* ZnPtZr4 in I422, #97: DFT (r2SCAN) reflectance (450 nm) 53 %, reflectance (550 nm) 57 %, reflectance (633 nm) 62 %, reflectance (650 nm) 63 %
* HfMg4 in I4/mmm, #139: DFT (r2SCAN) reflectance (450 nm) 77 %, reflectance (550 nm) 77 %, reflectance (633 nm) 66 %, reflectance (650 nm) 67 %
* AlNi4Y2Ge3 in P-4m2, #115: DFT (r2SCAN) reflectance (450 nm) 41 %, reflectance (550 nm) 43 %, reflectance (633 nm) 52 %, reflectance (650 nm) 53 %
* Ga3Ca2Si in Pmm2, #25: DFT (r2SCAN) reflectance (450 nm) 46 %, reflectance (550 nm) 49 %, reflectance (633 nm) 42 %, reflectance (650 nm) 41 %